We ran PET-MAD-S 1.6 (machine-learned potential) on the point defect P_Te in rock-salt SnTe (Fm-3m) (1 in every 16 substituted) and found that its substitution energy E_sub is 0.86 eV. When the point defect Mn_Cd (next to 4 S) in Cd4S3Se (Pmm2) (1 in every 16 substituted) is calculated with r²SCAN+rVV10 (remark: doubtful: it includes the strain energy of another functional's geometry), the substitution energy E_sub is -0.59 eV. When the point defect Ge_Sc in InScGa2O6 (R3) (1 in every 4 substituted) is calculated with AM05 (remark: doubtful: it includes the strain energy of another functional's geometry), the substitution energy E_sub is 6.19 eV. We ran DFT (PBE) on the point defect Si_N (next to 6 Sc) in Sc3AlN4 (Pm-3m) (1 in every 16 substituted) and found that its substitution energy E_sub is 7.93 eV. We ran DFT (PBE) on the point defect Pb_In in half-Heusler LiInSn (F-43m) (1 in every 8 substituted) and found that its substitution energy E_sub is 0.62 eV. When the point defect Te_As (site 3 of 5) in In4GaAs5 (R3m) (1 in every 20 substituted) is calculated with PET-OMat-S (machine-learned potential), the substitution energy E_sub is -0.20 eV. When Sn substituting for Al (site 1 of 2) in InAl2As3 (P3m1) (under -1% of biaxial strain in the (0001) plane ({111} on the underlying cubic axes), 1 in 8) is calculated with AM05 (remark: doubtful: it includes the strain energy of another functional's geometry), the substitution energy E_sub is 1.54 eV. We ran DFT (PBE) on the point defect Al_Zn in CsCl-type LaZn (1 in every 16 substituted) and found that its substitution energy E_sub is -0.09 eV. When O substituting for N (site 1 of 3) in B2NP (Cm) (1 in 8) is calculated with r2SCAN meta-GGA (remark: doubtful: it includes the strain energy of another functional's geometry), the substitution energy E_sub is -1.00 eV. When the point defect Mo_Ti in TiAu4 (C2/m) (1 in every 6 substituted) is calculated with DFT (PBEsol) (remark: doubtful: it includes the strain energy of another functional's geometry), the substitution energy E_sub is 2.99 eV. We ran PET-MAD-S 1.6 (machine-learned potential) on the point defect Ge_Al in WOs2Al (Fm-3m) (1 in every 8 substituted) and found that its substitution energy E_sub is 2.30 eV. When the point defect Bi_Ge in Ge3Hf3N8 (P-6) (1 in every 6 substituted) is calculated with DFT-LDA (remark: doubtful: it includes the strain energy of another functional's geometry), the substitution energy E_sub is 3.14 eV. We ran DFT (PBE) on Cd substituting for Fe in Bi2AlFeO6 (R3) (1 in 4) (remark: not the ground state; doubtful: it includes the strain energy of another functional's geometry) and found that its substitution energy E_sub is 1.95 eV. When the point defect Hf_Zr in Zr2N (P4_2/mnm) (1 in every 16 substituted) is calculated with MACE-MPA-0 (machine-learned potential), the substitution energy E_sub is -0.05 eV. We ran DFT-LDA on the point defect Cl_S (next to 3 Zr) in ZrMoS4 (P-6m2) (1 in every 16 substituted) (remark: doubtful: it includes the strain energy of another functional's geometry) and found that its substitution energy E_sub is -1.01 eV. We ran rev-vdW-DF2 on the point defect Zr_Sn in SnPtSe4 (P2/m) (1 in every 4 substituted) and found that its substitution energy E_sub is -2.21 eV. We ran PET-MAD-S 1.6 (machine-learned potential) on the point defect Rb_Cs in CsAgF3 (I4/mcm) (1 in every 6 substituted) (remark: doubtful) and found that its substitution energy E_sub is 0.06 eV. When S substituting for Sb (next to 4 Al) in GaAl4Sb5 (Cm) (1 in 15) is calculated with r2SCAN meta-GGA, the substitution energy E_sub is 0.07 eV. We ran PBE+D3(BJ) on Sb substituting for S in Ag4SSe (Amm2) (1 in 4) (remark: doubtful: it includes the strain energy of another functional's geometry) and found that its substitution energy E_sub is 1.46 eV. When the point defect O_B in AlB2-type ZrB2 (1 in every 16 substituted) is calculated with SevenNet-0 (machine-learned potential), the substitution energy E_sub is 0.38 eV. We ran DFT (PBE) on the point defect Pt_Pd in LiPd2Sn (Fm-3m) (1 in every 16 substituted) and found that its substitution energy E_sub is 0.03 eV. We ran PBE+D3(BJ) on the point defect Cd_Al (site 2 of 4) in Al4Se3S (P3m1) (biaxial ε∥ = +3% on (0001), doping level 1/16) and found that its substitution energy E_sub is 1.27 eV. We ran DFT (PBE) on the point defect Zn_Fe in LuFe2 (Fd-3m) (1 in every 16 substituted) (remark: doubtful: it includes the strain energy of another functional's geometry) and found that its substitution energy E_sub is -0.10 eV. When Cl substituting for S (next to 3 W) in WMoS4 (P-6m2) (1 in 16) is calculated with PBE+D3(BJ), the substitution energy E_sub is 1.59 eV.